Computed values

[r²SCAN] VSrKO4 in P212121: E_form = -2.9 eV atom⁻¹
[r2SCAN+U+rVV10] MnSrRbBr5 in C2/c: E_form = -1.8 eV atom⁻¹
[r²SCAN] Sc3MgZr4 in P-1: E_form = 0.1 eV atom⁻¹
[r2SCAN+U] double perovskite IrFeSr2O6 in C2/m: E_form = -2.2 eV atom⁻¹
[r2SCAN+rVV10] C10H22Cl4Se2Sn in C2/c: E_form = -0.3 eV atom⁻¹
[r2SCAN+rVV10] MgLi2I2Br2 in Cmmm: E_form = -1.5 eV atom⁻¹
[r²SCAN] PaNiBaS3 in Cmcm: E_form = -1.8 eV atom⁻¹
[r²SCAN] CuRu3Ti4 in Pmmm: E_form = -0.6 eV atom⁻¹
[r²SCAN] Ni2Pd6Au in C2/m: E_form = 0.0 eV atom⁻¹
[r2SCAN+rVV10] RbCsHCl in R3m: E_form = -1.3 eV atom⁻¹
[r²SCAN] NiMo2P in C2/m: E_form = -0.4 eV atom⁻¹
[r2SCAN+rVV10] Mg2Ba3Sb4 in C2/m: E_form = -1.1 eV atom⁻¹
[r²SCAN] Bi4La2O9 in P-3c1: E_form = -2.0 eV atom⁻¹
[r²SCAN] AgCu3 in C2/m: E_form = 0.1 eV atom⁻¹
[r2SCAN+U] BaCo2(AsO4)2 in R-3: E_form = -1.9 eV atom⁻¹
[r2SCAN+rVV10] PuAgCsCl5 in C2/c: E_form = -2.0 eV atom⁻¹